Computed values

amorphous In-Zn oxide (In:Zn = 1:3), O atom (neighbours Zn at 1.90 Å (which has 4 O), Zn at 1.95 Å (4 O), Zn at 1.97 Å (4 O), Zn at 2.05 Å (4 O)), defect-free, quenched sample 7, 1 eV broadening, energy scale calibrated to ZnO's measured peak
functional: r2SCAN with half a core hole
remark: such values missed their lab check; a learned potential made the glass
O K-edge absorption onset at a cross section of 0.25 Mb: 532.06 eV
O K-edge XAS intensity-weighted average energy (IWAE, 528–548 eV): 539.01 eV
oxygen K-edge absorption peak energy (1st of 3 peaks): 535.5 eV
absorption peak position E$_{peak}$ at the O K edge (peak 2 of 3): 537.3 eV
O K-edge XANES peak position (peak 3 of 3): 540.3 eV

initially bare rutile SnO2(110), after replacing 2.3 O per nm² by 2 F each, reaction O(surface) + 2 HF(g) → 2 F(surface) + H2O(g), 1.29 nm² cell
functional: RPBE//r2SCAN+rVV10
remark: not checked against measurements; sensitive to the slab's thickness
cumulative average reaction energy up to this coverage, starting from zero: -1.47 eV
average reaction energy from 1.6 per nm² to this coverage: -1.31 eV

Si-for-C substitution in the near-interface region of the Al$_2$O$_3$/4H-SiC(0001) stack, depth 5.8 Å in 4H-SiC from interface 2, C-face (000$\bar{1}$) 4H-SiC/Al$_2$O$_3$, 4-fold Si-coordinated site
functional: DFT-r2SCAN
remark: one site in one model; shallow levels aren't counted
thermodynamically stable charge state with E$_F$ at the 4H-SiC valence band maximum: 1 e
most stable charge state when E$_F$ lies at the CBM of 4H-SiC: 0.00 e

In-Ga-Zn oxide (amorphous, 5:1:6 metal atomic ratio), In atom (bonded to 6 O; to 5 O without the defect; 2.97 Å from the defect) at an O vacancy (charge +2; the missing O was bonded to 3 In; nearest metals In at 2.1 Å, In at 2.3 Å, In at 2.4 Å, In at 3.0 Å and In at 3.2 Å)
functional: LAK on r2SCAN geometries
remark: such values missed their lab check, which had only other elements; a learned potential made the glass
C_Q(¹¹⁵In): -326 MHz

4H-SiC, pair made of substitutional F on the C site and substitutional Ge on the Si site (FC–GeSi), 4H, q = -1, C1 defect symmetry
functional: PBEsol at r2SCAN's lattice
d(F–Si) at the defect: 1.659 Å

B/P co-doped amorphous silica (3 B and 2 P per 14 Si, Si$_{28}$B$_6$P$_4$O$_{75}$ supercell), reaction B-O + H2S → B-SH + H-O of one molecule with one B-O bond, at one 1.37 Å bond chosen for a low-energy saddle point, where the B under attack has 3 O neighbours and the leaving O has 1 B and 1 Si, its other bond lying at 127° to this one
functional: transition-state theory on r2SCAN+rVV10
remark: not checked against measurements; the glass is a bond-switching model; no tunnelling or back reaction
common logarithm of the preexponential factor A in s⁻¹ (T = 900 °C, zero-point contribution included): 12.7

non-crystalline In-Ga oxide of metal composition In:Ga = 3:1, H atom (neighbours In at 1.97 Å (which has 5 O), In at 2.00 Å (5 O); nearest O at 2.77 and 2.78 Å) at an O vacancy holding one H (charge +1; as H on metal; the missing O was bonded to 3 In; nearest metals In at 2.2 Å, In at 2.5 Å, In at 2.6 Å, In at 2.8 Å and Ga at 3.0 Å)
functional: HSE06 on r2SCAN geometries
remark: such values missed their lab check, which had only other elements; a learned potential made the glass
²H quadrupole coupling constant C_Q: 0.038 MHz
η (EFG): 0.39

volume diffusion of Hf in fcc Ir
functional: DFT-PBEsol
remark: the same calculation in r2SCAN missed its lab check
diffusion activation energy Q, including any defect formation: 4.53 eV

I-covered TiN(100) at a coverage of 1.4 I atoms/nm², starting from the clean surface, reaction 1/2 I2(g) → I(surface), 0.71 nm² supercell
functional: RPBE//r2SCAN+rVV10
remark: not checked against measurements
cumulative average reaction energy up to this coverage, starting from zero: -1.49 eV

amorphous InGaZnO4 with 6.9 OH per nm², band of the antisymmetric C-H stretch of CH3 bonded to N (the lower in wavenumber of 2 such; 2 modes per cell) at the reacting site before the step O-H* + O-SiMe2(NMe2)* → (O)2SiMe2* + HNMe2 (earlier: SiMe2(NMe2)2 binds at O-H and loses NMe2 as HNMe2), 1.2 nm² cell
functional: DFT-PBEsol
remark: not checked against measurements; one small patch, and a learned potential made the glass; rough, from few k-points
in-plane IR intensity per cell (x + y): 43 km/mol

O interstitial near the HfO$_2$–Si(001) interface, 0.7 Å into the Si from interface 1, the upper (001) face of Si against HfO2, bonded to 2 Hf + 1 Si at charge 0, bonded to 3 Hf at charge -2, Fermi level at the VBM of Si, against O2 molecules
functional: DFT-HSE06
remark: one site in one model; includes a wider rearrangement of the stack; not converged with the cell's size; its depth differs with its charge; not checked against measurements
formation energy for a defect charge of -2: -0.88 eV

amorphous Ga-Zn oxide (Ga:Zn = 1:1), Zn atom (bonded to 4 O; 2.72 Å from the defect) at interstitial H (charge -1; as a hydroxyl; nearest metals Zn at 2.4 Å, Zn at 2.5 Å, Ga at 2.6 Å, Zn at 2.7 Å and Ga at 2.9 Å)
functional: DFT-r2SCAN
remark: not checked against measurements; a learned potential made the glass; metals trap two of the electrons; without the cell's charged background, about 0.2 eV higher per unit of positive charge; with the core hole its sign may differ
initial-state zinc 1s core-electron binding energy minus its mean value in the film without defects: -0.42 eV
Zn 1s BE shift (initial state only, same atom, defective minus pristine): -0.27 eV

the second intermediate in the aqueous cleavage of the Si-Si bond of Si(OH)3-Si(SiH3)(GeH3)2 (a cluster model of SiGe) by HF2⁻, 3 further explicit waters, etchant at 1 mol/L, associative path; at this point: with the bond broken and a new group on the center
functional: ωB97M-V/SMD//B3LYP-D4
partial charge on the central Si from IAO population analysis: 1.99 e
IAO-derived partial atomic charge on the Si being displaced: -0.46 e
Wiberg bond order of the new Si–F bond: 0.62

a shorted capacitor of polar (Pca21) ZrO2 (001) between Ti-ended TiN(111) electrodes, 8 cation planes thick, rock-salt TiN strained to fit the film, abrupt single-domain model, polarization counted from cubic fluorite, with 1/2 O removed and 1/2 F added for each outermost cation at its top interface, polarized away from the top interface
functional: HSE06 band edges on the r2SCAN+rVV10 line-up
remark: this method missed its lab check; a band edge is near the Fermi level in r2SCAN+rVV10, so carriers may spill into the film; electrons in the film probably pin an interface's barrier
electron Schottky barrier height with polarization pointing away from the interface: 1.18 eV
n-type SBH (polarization into the interface): 0.65 eV
φ$_{Bp}$ at the interface where P points from the electrode into the film: 4.39 eV
Φ$_p$ (P pointing toward the interface): 4.92 eV

non-crystalline In-Ga oxide of metal composition In:Ga = 1:2, In atom (bonded to 6 O; 2.68 Å from the defect) at interstitial H (charge -1; as H on metal; nearest metals Ga at 1.5 Å, In at 2.7 Å, Ga at 2.8 Å, Ga at 3.5 Å and Ga at 3.6 Å)
functional: HSE06 on r2SCAN geometries
remark: such values missed their lab check, which had only other elements; a learned potential made the glass; usually not the lowest form at this charge; includes a lasting rearrangement of the glass
C_Q(¹¹⁵In): -185 MHz

In-Ga-Zn oxide (amorphous, 1:4:1 metal atomic ratio), Ga atom (neighbours O at 1.85, 1.86 and 1.95 Å; H at 1.61 Å; nearest metal Ga at 3.11 Å; 1.61 Å from the defect) at an O vacancy holding two H (charge +2; as one H on metal and a hydroxyl; the missing O was bonded to 2 Ga and 1 Zn; nearest metals Ga at 1.8 Å, Ga at 1.9 Å, Zn at 2.6 Å, Ga at 2.9 Å and Ga at 3.7 Å)
functional: HSE06 on r2SCAN geometries
remark: such values missed their lab check; a learned potential made the glass; the sign means little, as η is near 1
gallium-71 quadrupolar coupling C_Q: 19.1 MHz
η (EFG): 0.99

interstitial Cl in a stack of amorphous HfO$_2$ sandwiched between TiN(001) electrodes, interface #1, 2.3 Å from the electrode's outermost atomic layer, 8.6×10¹³/cm²
functional: LAK
remark: one site in one model; the defect moves or rebonds away from this site; includes a wider rearrangement of the stack; only its sign was checked against measurements
shift in electron barrier height (positive if the EWF increases): 0.08 eV

substitutional Ga on the Al site near the interface of Al$_2$O$_3$ on GaN(0001), 4.8 Å into amorphous Al$_2$O$_3$ from interface 1 (Ga face, (0001), of GaN), site bonded to 4 O
functional: DFT-HSE06
remark: one site in one model; shallow levels aren't counted
thermodynamically stable charge state for all Fermi levels in the GaN gap: 0.00 e

AlN, pair made of substitutional Mg on the Al site and substitutional Mg on the Al site (MgAl–MgAl), charge -1, spin 1/2, about Cs symmetry, nucleus: Mg with 4 N at 2.00 to 2.07 Å, part of the defect, 2.07 Å from the atom with the most spin
functional: DFT-HSE06
remark: the isotropic part lacks core polarization
isotropic HFCC of magnesium-25: 4.60 MHz
anisotropic ²⁵Mg hyperfine coupling constant b (A∥ = a + 2b): -1.21 MHz

AlClF$_2$* → AlF$_2$* + Cl* step on Al-terminated D0₂₃-ZrAl$_3$(110)
functional: harmonic transition-state theory on rev-vdW-DF2
remark: this method missed its lab check on barriers
base-10 logarithm of the forward reaction rate constant in s⁻¹ at 200 °C: 9.9
base-10 logarithm of the forward reaction rate constant in s⁻¹ at 300 °C: 10.5
base-10 logarithm of the forward reaction rate constant in s⁻¹ at 400 °C: 10.8
log10(k$_{rev}$/s⁻¹) at 300 °C, per site at unit coverages: 11.3
log10 of the fraction of gas-phase collisions with the surface that lead to reaction at 300 °C: 0.0

fluorinated bixbyite-type In$_2$O$_3$(111) with a bridging F density of 3.4 nm⁻², recoil ejection of F from the surface, single trajectory, 6.572 eV given to the F on top of the slab (2 F-In bonds to the surface), directed 25° off the outward normal along a random unobstructed azimuth, 1.78 nm² lateral cell, 0 K
functional: r2SCAN molecular dynamics
restoring force on F at 7.82 fs: 2.15 eV/Å
restoring force on F at 15.06 fs: 2.51 eV/Å
restoring force on F at 24.56 fs: 2.05 eV/Å
restoring force on F at 35.47 fs: 1.31 eV/Å
restoring force on F at 49.54 fs: 0.60 eV/Å
restoring force on F at 64.84 fs: 0.30 eV/Å

O-covered GaAs(110) at a coverage of 13.3 O atoms/nm², starting from the clean surface, reaction O(g) → O(surface), 1.35 nm² supercell
functional: r2SCAN+rVV10
remark: this method missed its lab check on metals; a rebuilt layer, which a real surface needn't reach
cumulative average reaction energy up to this coverage, starting from zero: -5.39 eV

europium-doped HfO$_2$, monoclinic P21/c polymorph, 18.8% cation-site substitution, 4.69% of O sites vacant as compensation, 0 GPa, Hf$_{26}$Eu$_6$O$_{61}$ quasirandom supercell, single configuration
functional: DFT (LDA)
remark: not checked against measurements; the polar phase is strongly distorted; a more distorted form of the stress-free polar phase is lower
energy difference from the polar Pca2_1 phase, E − E(Pca2_1): -29.3 meV per formula unit

cubic Y$_2$O$_3$, O interstitial (O$_{i}$), μ$_{tot}$(q = 0) = 0 μB, μ$_{tot}$(q = -1) = 1 μB, q = 0 in a metastable atomic configuration
functional: DD-r2SCAN
remark: one charge is never the lowest (negative U)
mass-weighted lattice relaxation ΔQ between the 0 and -1 charge states: 5.74 amu^½ Å
maximum ionic displacement between the 0 and -1 charge states: 1.15 Å